[r2SCAN molecular dynamics] Si(111), with one OH on each top Si atom, recoil ejection of H from the surface, kick along the outward normal to the H atom, which has 1 H-O bond to the surface and lies 0.01 Å below the highest atom, 1.15 nm² cell at 0 K (remark: this method missed its lab check on differences between elements' cohesive energies; from the kinematics of one elastic head-on hit from behind, so not a sputtering threshold): minimum He ion energy to give the threshold recoil = 8.17 eV, minimum Ne ion energy to give the threshold recoil = 29.0 eV, minimum Ar ion energy to give the threshold recoil = 54.7 eV, minimum Kr ion energy to give the threshold recoil = 112 eV, minimum Xe ion energy to give the threshold recoil = 174 eV, minimum electron energy to give the threshold recoil = 2.41 keV
[r2SCAN molecular dynamics] pristine (110) facet of GaAs, recoil ejection of As from the surface, kick 25° from the outward normal at a random open azimuth to the As atom, which has 3 As-Ga bonds to the surface and is outermost, 1.35 nm² cell at 0 K (remark: not checked against measurements; from the kinematics of one elastic head-on hit from behind, so not a sputtering threshold): minimum He ion energy to give the threshold recoil = 45.6 eV, minimum Ne ion energy to give the threshold recoil = 13.1 eV, minimum Ar ion energy to give the threshold recoil = 9.67 eV, minimum Kr ion energy to give the threshold recoil = 8.80 eV, minimum Xe ion energy to give the threshold recoil = 9.49 eV, minimum electron energy to give the threshold recoil = 242 keV
[r2SCAN molecular dynamics] β-Si3N4(0001) with 6.0 F and 6.0 NH per nm², recoil ejection of N from the surface, kick along the outward normal to the N atom, which has 3 N-Si bonds to the surface and lies 1.13 Å below the highest atom, 1.50 nm² cell at 0 K (remark: not checked against measurements; from the kinematics of one elastic head-on hit from behind, so not a sputtering threshold): minimum He ion energy to give the threshold recoil = 19.8 eV, minimum Ne ion energy to give the threshold recoil = 14.1 eV, minimum Ar ion energy to give the threshold recoil = 17.8 eV, minimum Kr ion energy to give the threshold recoil = 27.9 eV, minimum Xe ion energy to give the threshold recoil = 39.3 eV, minimum electron energy to give the threshold recoil = 81.0 keV
[r2SCAN molecular dynamics] bare Cu(110), recoil ejection of Cu from the surface, kick 25° from the outward normal at a random open azimuth to the Cu atom, which has 7 Cu-Cu bonds to the surface and is outermost, 0.72 nm² cell at 0 K (remark: this method missed its lab check on differences between elements' cohesive energies; from the kinematics of one elastic head-on hit from behind, so not a sputtering threshold): minimum He ion energy to give the threshold recoil = 28.8 eV, minimum Ne ion energy to give the threshold recoil = 8.79 eV, minimum Ar ion energy to give the threshold recoil = 6.78 eV, minimum Kr ion energy to give the threshold recoil = 6.55 eV, minimum Xe ion energy to give the threshold recoil = 7.31 eV, minimum electron energy to give the threshold recoil = 161 keV
[r2SCAN molecular dynamics] Si0.5Ge0.5(100)-(2×1), with one H on each dimer atom, then modified (H replaced by F: 3.3 per nm²), recoil ejection of F from the surface, outermost F atom with 1 F-Si bond to the surface, recoil along the outward surface normal, 1.22 nm² cell, 0 K (remark: not checked against measurements; from the kinematics of one elastic head-on hit from behind, so not a sputtering threshold): minimum He ion energy to give the threshold recoil = 11.6 eV, minimum Ne ion energy to give the threshold recoil = 6.69 eV, minimum Ar ion energy to give the threshold recoil = 7.65 eV, minimum Kr ion energy to give the threshold recoil = 11.1 eV, minimum Xe ion energy to give the threshold recoil = 15.1 eV, minimum electron energy to give the threshold recoil = 54.9 keV
[r2SCAN molecular dynamics] clean Pd(110) surface, recoil ejection of Pd from the surface, kick along the outward normal to the Pd atom, which has 7 Pd-Pd bonds to the surface and is outermost, 0.86 nm² cell at 0 K (remark: this method missed its lab check on differences between elements' cohesive energies; r2SCAN probably overstates the slab's magnetism; from the kinematics of one elastic head-on hit from behind, so not a sputtering threshold): minimum He ion energy to give the threshold recoil = 35.0 eV, minimum Ne ion energy to give the threshold recoil = 9.11 eV, minimum Ar ion energy to give the threshold recoil = 6.15 eV, minimum Kr ion energy to give the threshold recoil = 4.96 eV, minimum Xe ion energy to give the threshold recoil = 4.94 eV, minimum electron energy to give the threshold recoil = 198 keV
[r2SCAN molecular dynamics] adsorbate-free buckled-dimer Ge(100)-p(2×2) surface, recoil ejection of Ge from the surface, kick along the outward normal to the Ge atom, which has 3 Ge-Ge bonds to the surface and is outermost, 1.28 nm² cell at 0 K (remark: this method missed its lab check on differences between elements' cohesive energies; from the kinematics of one elastic head-on hit from behind, so not a sputtering threshold): minimum He ion energy to give the threshold recoil = 33.1 eV, minimum Ne ion energy to give the threshold recoil = 9.62 eV, minimum Ar ion energy to give the threshold recoil = 7.15 eV, minimum Kr ion energy to give the threshold recoil = 6.58 eV, minimum Xe ion energy to give the threshold recoil = 7.13 eV, minimum electron energy to give the threshold recoil = 184 keV
[r2SCAN molecular dynamics] monolayer of MoS2, recoil ejection of S from the surface, kick along the outward normal to the S atom, which has 3 S-Mo bonds to the surface and is outermost, 1.40 nm² cell at 0 K (remark: not checked against measurements; from the kinematics of one elastic head-on hit from behind, so not a sputtering threshold): minimum He ion energy to give the threshold recoil = 16.1 eV, minimum Ne ion energy to give the threshold recoil = 6.70 eV, minimum Ar ion energy to give the threshold recoil = 6.43 eV, minimum Kr ion energy to give the threshold recoil = 7.93 eV, minimum Xe ion energy to give the threshold recoil = 10.1 eV, minimum electron energy to give the threshold recoil = 85.6 keV
[r2SCAN molecular dynamics] chlorinated monoclinic HfO2(-111), with 2.3 terminal Cl and 6.9 bridging Cl per nm², recoil ejection of Cl from the surface, kick 25° from the outward normal at a random open azimuth to the Cl atom, which has 1 Cl-Hf bond to the surface and is outermost, 1.31 nm² cell at 0 K (remark: not checked against measurements; the fragment may still share charge with the slab where its flight was stopped; from the kinematics of one elastic head-on hit from behind, so not a sputtering threshold): minimum He ion energy to give the threshold recoil = 16.0 eV, minimum Ne ion energy to give the threshold recoil = 6.32 eV, minimum Ar ion energy to give the threshold recoil = 5.87 eV, minimum Kr ion energy to give the threshold recoil = 7.00 eV, minimum Xe ion energy to give the threshold recoil = 8.73 eV, minimum electron energy to give the threshold recoil = 87.0 keV
[r2SCAN molecular dynamics] Cl-modified Ru(0001) (1.3 Cl nm⁻² added to the bare surface), recoil ejection of Cl from the surface, primary knock-on atom Cl in the topmost position, 3 Cl–Ru bonds to the slab, directed along the normal toward vacuum, 0.76 nm² cell, 0 K (remark: this method missed its lab check on differences between elements' cohesive energies; from the kinematics of one elastic head-on hit from behind, so not a sputtering threshold): minimum He ion energy to give the threshold recoil = 10.8 eV, minimum Ne ion energy to give the threshold recoil = 4.26 eV, minimum Ar ion energy to give the threshold recoil = 3.95 eV, minimum Kr ion energy to give the threshold recoil = 4.71 eV, minimum Xe ion energy to give the threshold recoil = 5.88 eV, minimum electron energy to give the threshold recoil = 60.1 keV
[r2SCAN molecular dynamics] rearranged form of α-cristobalite SiO2(101) with NH2, recoil ejection of H from the surface, outermost H atom with 1 H-N bond to the surface, recoil along the outward surface normal, 1.63 nm² cell, 0 K (remark: not checked against measurements; from the kinematics of one elastic head-on hit from behind, so not a sputtering threshold): minimum He ion energy to give the threshold recoil = 8.29 eV, minimum Ne ion energy to give the threshold recoil = 29.4 eV, minimum Ar ion energy to give the threshold recoil = 55.5 eV, minimum Kr ion energy to give the threshold recoil = 113 eV, minimum Xe ion energy to give the threshold recoil = 176 eV, minimum electron energy to give the threshold recoil = 2.44 keV
[r2SCAN molecular dynamics] initially bare W(110), then modified (added Cl: 3.5 per nm²), recoil ejection of Cl from the surface, kick along the outward normal to the Cl atom, which has 3 Cl-W bonds to the surface and is outermost, 0.85 nm² cell at 0 K (remark: this method missed its lab check on differences between elements' cohesive energies; from the kinematics of one elastic head-on hit from behind, so not a sputtering threshold): minimum He ion energy to give the threshold recoil = 11.9 eV, minimum Ne ion energy to give the threshold recoil = 4.71 eV, minimum Ar ion energy to give the threshold recoil = 4.37 eV, minimum Kr ion energy to give the threshold recoil = 5.21 eV, minimum Xe ion energy to give the threshold recoil = 6.51 eV, minimum electron energy to give the threshold recoil = 66.1 keV
[r2SCAN molecular dynamics] bare α-Al2O3(1-102), recoil ejection of Al from the surface, Al atom 0.41 Å below the topmost atom, with 5 Al-O bonds to the surface, recoil along the outward surface normal, 1.22 nm² cell, 0 K (remark: not checked against measurements; from the kinematics of one elastic head-on hit from behind, so not a sputtering threshold): minimum He ion energy to give the threshold recoil = 43.5 eV, minimum Ne ion energy to give the threshold recoil = 20.0 eV, minimum Ar ion energy to give the threshold recoil = 20.4 eV, minimum Kr ion energy to give the threshold recoil = 26.6 eV, minimum Xe ion energy to give the threshold recoil = 34.6 eV, minimum electron energy to give the threshold recoil = 201 keV
[r2SCAN molecular dynamics] pristine (100) facet of NbN, recoil ejection of N from the surface, primary knock-on atom N in the topmost position, 5 N–Nb bonds to the slab, directed along the normal toward vacuum, 0.78 nm² cell, 0 K (remark: not checked against measurements; from the kinematics of one elastic head-on hit from behind, so not a sputtering threshold): minimum He ion energy to give the threshold recoil = 11.2 eV, minimum Ne ion energy to give the threshold recoil = 7.98 eV, minimum Ar ion energy to give the threshold recoil = 10.0 eV, minimum Kr ion energy to give the threshold recoil = 15.7 eV, minimum Xe ion energy to give the threshold recoil = 22.2 eV, minimum electron energy to give the threshold recoil = 47.1 keV